Calculated properties

[r2SCAN+rVV10] SrPdBi₂ (Cmcm, orthorhombic): electrons per atom (filled shells, Pd 4d) = 9.4, band centre from the Fermi level (filled shells, Pd 4d) = -3.23 eV, electrons per atom (filled shells, Bi 6s) = 1.8, band centre from the Fermi level (filled shells, Bi 6s) = -11.22 eV, electrons per atom (filled shells, Bi 6p) = 3.7, band centre from the Fermi level (filled shells, Bi 6p) = -2.90 eV